* Sr6TeSe2S3 (space group C2/m), at 600 K: r2SCAN+rVV10 median free path (heat carriers) 21 nm, median speed (heat carriers) 2.3 km/s, median lifetime (heat carriers) 8.6 ps
* SmZrF7 (space group P21), at 300 K: DFT (r2SCAN) median free path (heat carriers) 1.8 nm, median speed (heat carriers) 2.0 km/s, median lifetime (heat carriers) 0.86 ps
* Nd2AlO3N (space group I4mm, #107), at 600 K: DFT (r2SCAN) median free path (heat carriers) 11 nm, median speed (heat carriers) 3.6 km/s, median lifetime (heat carriers) 3.1 ps
* ordered MgSiAs0.5P1.5 (space group C2, #5), at 600 K: DFT (r2SCAN) median free path (heat carriers) 79 nm, median speed (heat carriers) 3.6 km/s, median lifetime (heat carriers) 20 ps
* Gd2ZrO5 (gadolinium zirconium oxide) (space group Cmcm, #63), at 600 K: DFT (r2SCAN) median free path (heat carriers) 26 nm, median speed (heat carriers) 2.9 km/s, median lifetime (heat carriers) 7.6 ps
* CuMgCoF6 (space group C2/c), at 600 K: r2SCAN+U median free path (heat carriers) 3.3 nm, median speed (heat carriers) 2.6 km/s, median lifetime (heat carriers) 1.2 ps
* Al4VO7 (aluminum vanadium oxide) (space group Cmcm, #63), at 600 K: r2SCAN+U median free path (heat carriers) 24 nm, median speed (heat carriers) 3.8 km/s, median lifetime (heat carriers) 6.4 ps
* TlV3O8 (thallium vanadium oxide) (space group P2_1/m, #11), at 300 K: DFT (r2SCAN) median free path (heat carriers) 1.9 nm, median speed (heat carriers) 1.6 km/s, median lifetime (heat carriers) 1.2 ps